Computed values

gas-phase reaction GaEt2 → GaEt + Et by a collision-limit estimate on ωB97M(2)//PBE0-D3(BJ) (remark: not checked against measurements) -> upper-limit estimate of log10(k_∞ / s⁻¹) at T = 200 °C 5.3, upper-limit estimate of log10(k_∞ / s⁻¹) at T = 300 °C 7.8, upper-limit estimate of log10(k_∞ / s⁻¹) at T = 400 °C 9.5
pristine (001) facet of m-HfO2, O atom (in C5H7O2; bonded to C, and to 2 Hf of the surface) of reacted acetylacetone (enol) (split into C5H7O2 (on Hf) and H (on O)), adsorbed at an areal density of 0.95/nm² by HSE06 ΔSCF on r²SCAN+rVV10 geometries (remark: not checked against measurements; the surface is metastable, as it has a lower form; other products may be lower) -> O 1s BE shift (ref. C-bonded O in Hacac gas) 1.05 eV
amorphous GaZnO_x (Ga/Zn = 1/2), O atom (bonded to 1 Ga and 3 Zn; 3.18 Å from the defect) at an O vacancy holding one H (charge -1; as H on metal; the missing O was bonded to 4 Zn; nearest metals Zn at 1.6 Å, Zn at 1.8 Å, Zn at 1.9 Å, Zn at 2.1 Å and Zn at 2.9 Å) by LAK on r²SCAN geometries (remark: such values missed their lab check; a learned potential made the glass; it may ionize in a larger cell; metals trap two of the electrons, and in HSE06 such forms are almost never as stable as charge +1; the sign means little, as η is near 1) -> ¹⁷O quadrupole coupling constant (C_Q) 3.01 MHz
scandium-doped wurtzite GaN (25% of cation sites) with dopants filling consecutive basal planes in turn, relaxed lattice, Ga36Sc12N48 simulation cell, single ferroelectric domain by r²SCAN+rVV10 (remark: this method missed its lab check) -> d33 piezoelectric coefficient 3.7 pm/V, d31 piezoelectric coefficient -1.7 pm/V, d15 piezoelectric coefficient -7.9 pm/V, thin-film piezoelectric coefficient d33,f along c, substrate-clamped 2.54 pm/V